r2SCAN+rVV10 gives the band of the O-H stretch of hydrogen-bonded OH bonded to Si (2 modes per cell) at the reacting site before the step O-H* + SiMe3(NMe2) → O-SiMe3* + HNMe2 on β-Si3N4(0001) with 6.0 OH/nm² and 6.0 NH/nm² (1.5 nm² surface cell) (remark: not checked against measurements) an infrared intensity (per cell, field normal to the surface) of 8.7 km/mol.

r2SCAN+rVV10 gives the band of the scissor of SiH2 bonded to N and O (mixed with the C-C stretch of CH3 bonded to C; one mode per cell) at the reacting site before the step O-H* + O-SiH2(NEt2)* → (O)2SiH2* + HNEt2 (earlier: SiH2(NEt2)2 binds at O-H and loses NEt2 as HNEt2) on amorphous InGaZnO4 with 6.9 OH per nm² (1.2 nm² cell) (remark: not checked against measurements; one small patch, and a learned potential made the glass) an infrared intensity (per cell, field normal to the surface) of 13 km/mol.